formula  space group  system  theory  remark  result
MgHgZn₂Se₄  #121  copper substitutional on zinc, substituted fraction x = 1/8  SCAN+rVV10  doubtful  cell spin magnetic moment 0.390 Bohr magnetons; maximum atom-resolved spin moment 0.141 Bohr magnetons
KAsS₃  #4  neutral arsenic vacancy, simulation box of 30 atoms  r²SCAN+D3(BJ)-ATM  -  cell spin magnetic moment 1 Bohr magnetons; maximum atom-resolved spin moment 0.253 Bohr magnetons
tetragonal yttrium orthoniobate  -  tellurium substitutional on niobium, 25% Te substitution  HSE06  -  cell spin magnetic moment 1 Bohr magnetons
Rb2K2HgP2  R-3m  S substituting for P, 1 in 8  r2SCAN  doubtful  cell spin magnetic moment 0.186 Bohr magnetons; maximum atom-resolved spin moment 0.003 Bohr magnetons
CuSiO₃ (copper(II) metasilicate)  #51  germanium substitutional on oxygen (2-fold site), substituted fraction x = 1/24  r²SCAN+rVV10  not the ground state  cell spin magnetic moment 8 Bohr magnetons; maximum atom-resolved spin moment 0.717 Bohr magnetons
InGaAl₄P₆  #156  neutral phosphorus vacancy (site 4 of 6), simulation box of 48 atoms  LDA  doubtful: the moment doesn't fit the electron count, so bands are partly filled on this k-mesh  cell spin magnetic moment 0.561 Bohr magnetons; maximum atom-resolved spin moment 0.119 Bohr magnetons
Ba₂SrB₂O₆  #12  neutral boron vacancy, simulation box of 33 atoms  r²SCAN+rVV10  -  cell spin magnetic moment 3 Bohr magnetons; maximum atom-resolved spin moment 1.019 Bohr magnetons
Ba₂MgGe₂O₇  #113  chlorine substitutional on oxygen (next to 1 Ge), substituted fraction x = 1/14  r2SCAN  -  cell spin magnetic moment 1 Bohr magnetons; maximum atom-resolved spin moment 0.145 Bohr magnetons
K₄BaU₃O₁₂  #229  nitrogen substitutional on oxygen (next to 2 U), substituted fraction x = 1/24  r2SCAN  -  cell spin magnetic moment 1 Bohr magnetons; maximum atom-resolved spin moment 0.695 Bohr magnetons
ZrTi₂Sn₂Se₁₀  -  neutral selenium vacancy (next to 1 Sn and 2 Ti) in a sheet, simulation box of 30 atoms  r2SCAN  -  cell spin magnetic moment 2 Bohr magnetons; maximum atom-resolved spin moment 0.526 Bohr magnetons
LaBiO₂Te  #107  germanium substitutional on bismuth, substituted fraction x = 1/5  B3PW91  doubtful  cell spin magnetic moment 0.000 Bohr magnetons; maximum atom-resolved spin moment 0.000 Bohr magnetons
Rb2HfClBr5  I4mm  S substituting for Br (5-fold site), 1 in 20  r²SCAN+rVV10  -  cell spin magnetic moment 1 Bohr magnetons; maximum atom-resolved spin moment 0.587 Bohr magnetons
HfGeO4  I41/a  Br substituting for O, 1 in 16  LDA  -  cell spin magnetic moment 0.962 Bohr magnetons; maximum atom-resolved spin moment 0.291 Bohr magnetons
B4 magnesium selenide  -  carbon substitutional on selenium, substituted fraction x = 1/24  LDA  -  cell spin magnetic moment 1.997 Bohr magnetons
As₂Se₃ (diarsenic triselenide)  #12  vanadium substitutional on arsenic (3-fold site), substituted fraction x = 1/12  HISS  -  cell spin magnetic moment 2 Bohr magnetons; maximum atom-resolved spin moment 1.930 Bohr magnetons
K₂H₂FeOF₅  #15  strontium substitutional on potassium, substituted fraction x = 1/8  r2SCAN  -  cell spin magnetic moment 19 Bohr magnetons; maximum atom-resolved spin moment 4.058 Bohr magnetons
8H-cadmium diiodide  #156  tellurium substitutional on iodine (site 2 of 8), substituted fraction x = 1/24  rVV10  -  cell spin magnetic moment 1 Bohr magnetons; maximum atom-resolved spin moment 0.378 Bohr magnetons
Ga₇N₂P₃As₂  #1  neutral gallium vacancy (site 6 of 7), simulation box of 28 atoms  r²SCAN+D3(BJ)  doubtful: the moment doesn't fit the electron count, so bands are partly filled on this k-mesh  cell spin magnetic moment 0.555 Bohr magnetons; maximum atom-resolved spin moment 0.173 Bohr magnetons
Mn₂SCl₂  #12  neutral antisite sulfur on the manganese sublattice, simulation box of 30 atoms  rVV10  -  cell spin magnetic moment 5 Bohr magnetons; maximum atom-resolved spin moment 4.242 Bohr magnetons
SrRuTeO₆  #149  neutral oxygen vacancy, simulation box of 27 atoms  r²SCAN+D3(BJ)  -  cell spin magnetic moment 6 Bohr magnetons; maximum atom-resolved spin moment 1.258 Bohr magnetons
MgAlNO  #29  copper substitutional on magnesium, substituted fraction x = 1/8  PBEsol+SOC  -  cell spin magnetic moment 0.996 Bohr magnetons; maximum atom-resolved spin moment 0.499 Bohr magnetons; maximum absolute local orbital moment 0.148 Bohr magnetons
CaIn₂PbBr₆  #146  neutral indium vacancy (site 2 of 2), simulation box of 30 atoms  rVV10  -  cell spin magnetic moment 1 Bohr magnetons; maximum atom-resolved spin moment 0.324 Bohr magnetons
CrPd₂O₆  -  neutral oxygen vacancy (next to 1 Cr and 2 Pd) in a sheet, simulation box of 27 atoms  PBEsol+U  -  cell spin magnetic moment 6 Bohr magnetons; maximum atom-resolved spin moment 2.439 Bohr magnetons
In₂GaPSb₂  #156  neutral antisite gallium on the phosphorus sublattice, simulation box of 24 atoms  mBEEF  doubtful: the moment doesn't fit the electron count, so bands are partly filled on this k-mesh  cell spin magnetic moment 0.552 Bohr magnetons; maximum atom-resolved spin moment 0.054 Bohr magnetons